Simulation summary

| formula | symmetry | functional | result |
|---|---|---|---|
| EuGe2LaO7 | C2, monoclinic | DFT (r2SCAN) | Eu local moment 5.93 Bohr magnetons |
| Ti3Nb2Sn | Cmmm | DFT (r2SCAN) | Sn 5p orbital occupancy per atom 3.1; E_F-referenced center of mass of the occupied Sn 5p partial DOS -2.95 eV |
| Al15La2Mg2 | R-3m, rhombohedral | DFT (r2SCAN) | real permittivity ε′ at 633 nm -28; absorptive part ε_2 of the complex permittivity for 633 nm light 31 |
| AgGaCr2O8·2H2O | P-1, triclinic | DFT (r2SCAN) | minimum oxygen–hydrogen bond distance d_min 0.98 Å; minimum chromium–oxygen bond distance d_min 1.60 Å; minimum gallium–oxygen bond distance d_min 1.96 Å; minimum silver–oxygen bond distance d_min 2.34 Å |
| Ag4Ga2Mg | I4/mmm, tetragonal | DFT (r2SCAN) | unscreened plasma energy of the conduction electrons 6.58 eV; minimum principal-axis bare plasma energy ħω_p,min 6.07 eV; ħω of the lowest plasmon 11.12 eV; negative of the ratio of the real to the imaginary part of the permittivity at 633 nm 1.4; solar absorptivity of the opaque material 19 %; daylight transmittance of a 10 nm film 21 % |
| Ba3S2Se | C2/c, monoclinic | r2SCAN+rVV10 | conduction-band density-of-states effective mass 1.0 m0; conduction-band effective DOS at 300 K 2.6e+19 cm^-3; E_CB2 − E_CB1 0.53 eV; hole effective mass m_h* 0.95 m0; valence band DOS mass 2.0 m0; hole effective density of states (Nv) at 300 K 7.2e+19 cm^-3 |
| C10H10N4O | P-1, triclinic | r2SCAN+rVV10 | ⟨V_Bader⟩(C) 9.4 Å^3; ⟨V_Bader⟩(H) 5.2 Å^3; ⟨V_Bader⟩(O) 20.4 Å^3; ⟨V_Bader⟩(N) 13.2 Å^3 |
| Ga2GeY5 | I4/mcm, tetragonal | DFT (r2SCAN) | Drude plasma energy ħΩ_p 1.67 eV; root-mean-square Fermi velocity 1.82 ×10⁵ m/s; λ × ρ_0 35.7 ×10⁻¹⁶ Ω m²; plasma frequency along the direction where it is lowest 1.48 eV; largest principal plasma frequency 1.76 eV; ρλ product along the best axis 32.1 ×10⁻¹⁶ Ω m² |
| IrLa3PdRhSn3 | P-6, hexagonal | DFT (r2SCAN) | minimum rhodium–tin bond distance d_min 2.81 Å; minimum iridium–tin bond distance d_min 2.93 Å; minimum palladium–tin bond distance d_min 2.93 Å; minimum lanthanum–iridium bond distance d_min 3.06 Å |
| BaIr2Zn | R-3m, rhombohedral | DFT (r2SCAN) | lightness (L*) 71; CIELAB a* 3; colour coordinate b* 1; CIELAB chroma 3 |
| CuLa3Pd2 | P4/mmm, tetragonal | DFT (r2SCAN) | unscreened plasma energy of the conduction electrons 4.29 eV; minimum principal-axis bare plasma energy ħω_p,min 3.77 eV; ħω of the lowest plasmon 10.72 eV; solar absorptivity of the opaque material 44 %; daylight transmittance of a 10 nm film 27 %; energy width ΔE of the hyperbolic window 0.00 eV |
| AlCu3Ni2 | Cmmm, orthorhombic | DFT (r2SCAN) | mean Bader charge on nickel atoms -0.48 e; mean Bader charge on copper atoms -0.30 e; mean Bader charge on aluminum atoms 1.88 e |